First-principles data

| Formula | Space group | Case | Method | Result |
|---|---|---|---|---|
| Cd2SiO4 | Pbam | - | r²SCAN | VRH shear modulus G 64.61 GPa; VRH Young's modulus 174.1 GPa; ν_VRH 0.347; longitudinal wave speed c_L in a polycrystal 6.321 km/s; v_t (polycrystal) 3.057 km/s |
| CsK5As2 | P3m1 | lattice parameters set to CsK5P2 values | r²SCAN | VRH shear modulus G 7.56 GPa; VRH Young's modulus 19.89 GPa; stiffness matrix element C11 31.46 GPa; stiffness matrix element C12 15.76 GPa; stiffness matrix element C13 8.14 GPa |
| Zn2N | P42/mnm | - | PET-OMat-S (machine-learned potential) | VRH shear modulus G 37.93 GPa; VRH Young's modulus 100.9 GPa; stiffness matrix element C11 198.8 GPa; stiffness matrix element C12 81.25 GPa; stiffness matrix element C13 34.17 GPa; stiffness matrix element C33 198.0 GPa |
| cubic antiperovskite Sr3SiO | Pm-3m | - | MACE-MPA-0 (machine-learned potential) | VRH shear modulus G 35.58 GPa; VRH Young's modulus 84.50 GPa; stiffness matrix element C11 90.24 GPa; stiffness matrix element C12 22.48 GPa; stiffness matrix element C44 36.76 GPa; ν_VRH 0.188 |
| SnGe | P63mc | - | PET-OMAD-S (machine-learned potential) | VRH shear modulus G 24.19 GPa; VRH Young's modulus 62.19 GPa; energy per atom referenced to the P21 structure -62.57 meV atom⁻¹; ν_VRH 0.285; Vickers hardness (empirical model) 3.652 GPa; longitudinal wave speed c_L in a polycrystal 3.802 km/s |
| Cd2HgZn2Te5 | I-4m2 | lattice parameters set to Mg2HgZn2Te5 values | PET-MAD-S 1.6+D3(BJ) (machine-learned potential) | VRH shear modulus G 16.57 GPa; VRH Young's modulus 44.56 GPa; stiffness matrix element C11 73.93 GPa; stiffness matrix element C12 26.76 GPa; stiffness matrix element C13 41.38 GPa; stiffness matrix element C33 63.08 GPa |
| Sc2PdSi2 | C2/m | - | PBEsol | VRH shear modulus G 65.62 GPa; VRH Young's modulus 167.5 GPa; ν_VRH 0.276; longitudinal wave speed c_L in a polycrystal 6.538 km/s; v_t (polycrystal) 3.635 km/s; Debye temperature derived from elastic moduli 469.8 K |
| Pb4HgS5 | I4/mmm | - | PET-MAD-S 1.6 (machine-learned potential) | VRH shear modulus G 17.97 GPa; VRH Young's modulus 46.41 GPa; stiffness matrix element C11 64.16 GPa; stiffness matrix element C12 33.58 GPa; stiffness matrix element C13 12.11 GPa; stiffness matrix element C33 89.85 GPa |
| Zn2Pd3Pt3 | Pmmm | - | SevenNet-0 (machine-learned potential) | VRH shear modulus G 33.74 GPa; VRH Young's modulus 95.14 GPa; ν_VRH 0.410; longitudinal wave speed c_L in a polycrystal 3.954 km/s; v_t (polycrystal) 1.544 km/s; Debye temperature derived from elastic moduli 210.4 K |
| TlNiScF6 | P312 | - | r²SCAN | VRH shear modulus G 13.87 GPa; VRH Young's modulus 37.38 GPa; stiffness matrix element C11 75.62 GPa; stiffness matrix element C12 43.40 GPa; stiffness matrix element C13 28.85 GPa; stiffness matrix element C33 41.69 GPa |
| Hf2ZrVN4 | Pmmm | - | PET-OMat-S (machine-learned potential) | VRH shear modulus G 125.0 GPa; VRH Young's modulus 320.6 GPa; ν_VRH 0.282; longitudinal wave speed c_L in a polycrystal 6.332 km/s; v_t (polycrystal) 3.486 km/s; Debye temperature derived from elastic moduli 517.0 K |
| SrNiO3 | P63mc | - | PBEsol | VRH shear modulus G 24.05 GPa; VRH Young's modulus 65.80 GPa; stiffness matrix element C11 166.4 GPa; stiffness matrix element C12 52.36 GPa; stiffness matrix element C13 26.04 GPa |
| HgAlNO | Pmma | - | MACE-MPA-0 (machine-learned potential) | VRH shear modulus G 30.64 GPa; VRH Young's modulus 82.20 GPa; ν_VRH 0.342; longitudinal wave speed c_L in a polycrystal 4.376 km/s; v_t (polycrystal) 2.147 km/s; Debye temperature derived from elastic moduli 284.4 K |
| Zn2Hg2SSe3 | R3m | - | PET-MAD-S 1.6 (machine-learned potential) | VRH shear modulus G 19.71 GPa; VRH Young's modulus 52.82 GPa; stiffness matrix element C11 80.27 GPa; stiffness matrix element C12 38.29 GPa; stiffness matrix element C13 37.83 GPa; stiffness matrix element C33 110.0 GPa |
| SrAl2P2 | P63/mmc | - | PBEsol | VRH shear modulus G 44.24 GPa; VRH Young's modulus 109.0 GPa; stiffness matrix element C11 130.6 GPa; stiffness matrix element C12 38.80 GPa; stiffness matrix element C13 35.70 GPa; stiffness matrix element C33 128.4 GPa |
| V5Pt3 | P-4m2 | - | PET-MAD-S 1.6 (machine-learned potential) | VRH shear modulus G 69.14 GPa; VRH Young's modulus 188.0 GPa; stiffness matrix element C11 387.9 GPa; stiffness matrix element C12 126.1 GPa; stiffness matrix element C13 149.6 GPa; stiffness matrix element C33 381.3 GPa |